Task: estimate the r2SCAN result for the polar Pca2₁ phase of HfO2 with 6.25 cat.% Y and compensating vacancies on 1.56% of O sites ((001)-oriented film at -1% epitaxial strain, biaxial, one Hf30Y2O63 special quasirandom structure, uniform switching through the Pbcm phase, oxygen ions passing through the cation planes) (remark: the same calculation in r2SCAN+rVV10 missed its lab check; real films switch at far lower fields).
Answer: forward-switching intrinsic Ec, from the steepest gradient of the energy–polarization path 19.7 MV/cm and theoretical intrinsic coercivity from the steepest slope of the polarization-reversal path, backward 19.6 MV/cm

Task: estimate the LDA result for the polar Pca2₁ phase of ZrO2 with 6.25 cat.% Nd and compensating vacancies on 1.56% of O sites (Zr30Nd2O63 SQS (one configuration), (111) film strained biaxially by 0%, collective polarization reversal, o-t-o path) (remark: the same calculation in r2SCAN+rVV10 missed its lab check; real films switch at far lower fields).
Answer: forward-switching intrinsic Ec, from the steepest gradient of the energy–polarization path 9.8 MV/cm and theoretical intrinsic coercivity from the steepest slope of the polarization-reversal path, backward 12.0 MV/cm

Task: estimate the LDA result for Hf0.5Zr0.5O2 (Pca2₁) ((101)-oriented film at +1% epitaxial strain, biaxial, one Hf16Zr16O64 special quasirandom structure, uniform switching through the Pbcm phase, oxygen ions passing through the cation planes) (remark: the same calculation in r2SCAN+rVV10 missed its lab check; real films switch at far lower fields).
Answer: forward-switching intrinsic Ec, from the steepest gradient of the energy–polarization path 17.7 MV/cm and theoretical intrinsic coercivity from the steepest slope of the polarization-reversal path, backward 17.7 MV/cm

Q: What does r2SCAN give for polar orthorhombic (Pca21) Hf0.5Zr0.5O2 with Ba on 3.12% of the cation sites and compensating vacancies on 1.56% of the O sites ((111) film at +1% biaxial strain, one quasi-random Zr16Hf15BaO63 cell, uniform polarization reversal with oxygen crossing the cation planes, through Pbcm) (remark: the same calculation in r2SCAN+rVV10 missed its lab check; real films switch at far lower fields)?
A: The forward-switching intrinsic Ec, from the steepest gradient of the energy–polarization path is 17.4 MV/cm and the theoretical intrinsic coercivity from the steepest slope of the polarization-reversal path, backward is 16.2 MV/cm.